When a neutral Cd monovacancy (V_Cd) in Mg3CdSe4 (P-43m, no. 215) (cell size N_atoms = 32) is calculated with PBEsol, the total magnetic moment per cell is 2 μ_B and the highest spin moment of any atom is 0.259 μ_B.